We ran BEEF-vdW on Ba$_4$TeI$_4$(010) (C2/m, monoclinic) (slab thickness = 9.7 Å) and found that its density of states within about 0.2 eV of the Fermi level is 0.760 states/eV per atom. When the (101) surface of Ag3Cu (P4/nmm) (8.4 Å film) is calculated with vdW-DF-C09, the density of states within about 0.2 eV of the Fermi level is 0.350 states/eV per atom. When Ta$_4$WMo$_5$(110) (P4/mmm, tetragonal) (slab thickness = 4.5 Å) is calculated with PBEsol, the density of states within about 0.2 eV of the Fermi level is 1.355 states/eV per atom. When a thin film exposing the (010) face of Pd$_3$Te$_2$ (~11 Å thick, outermost Te replaced by Se) is calculated with HSE06, the density of states within about 0.2 eV of the Fermi level is 0.487 states/eV per atom.